Calculated properties

According to r²SCAN+rVV10, a full inhibitor layer of pivalic acid (bound by tBuCOOH + OH* → C5H9O2* + H2O) on amorphous Al<sub>2</sub>O<sub>3</sub> surface with an OH density of 7.2 nm⁻² (1.11 nm² supercell, coverage of 3.6 molecules/nm²) (remark: one patch of a glass that a learned potential made; the slab has a lower form) has a mean oxygen-aluminum bond length to the surface of 1.94 angstrom, a mean carbon-aluminum bond length to the surface of 2.37 angstrom, an average Bader partial charge of the largest surface-bound fragment of a molecule of -0.88 e and a supercell dipole moment change from the uninhibited surface, positive when the positive end points to the vacuum of 0.47 e Å.